First-principles data

Q: What does PBEsol give for P substituting for Se (next to 1 Hf and 2 Ti) in a sheet of HfTi2VSe8 (1 in 16)?
A: The N(E) within ~0.4 eV of EF is 0.413 states/eV per atom, the spin polarization ratio near the Fermi energy is 35.55 %, the net μ_spin per cell is 1.698 μB and the largest atomic spin magnetic moment is 0.817 μB.

Task: estimate the r2SCAN result for the (11-20) surface of RbMgCrBr6 in P312 (10.0 Å film).
Answer: valence band maximum below the vacuum level 6.8 eV